Computed values

r2SCAN ΔSCF on r2SCAN+rVV10 geometries run on adsorbate-free cubic-phase TaN(100) with structural distortion, surface Ta atom (bonded to 5 N, and to S of the adsorbate; 0.6 Å below the adsorbate-free surface's top heavy atom) beside intact adsorbed BuSH, θ = 0.65 nm⁻² (remark: its lab check passed, but had no case like this; the thin slab distorts; the surface is metastable, as it has a lower form; the slab is probably too thin, so it may be 0.4 eV off) finished: ΔE_B(Ta 4f7/2) relative to the substrate line = -0.19 eV, Ta 4f7/2 core-level shift excluding final-state screening, relative to the same line of the substrate = -0.29 eV, Ta 4f7/2 core-level shift from the substrate line (final-state part only) = 0.10 eV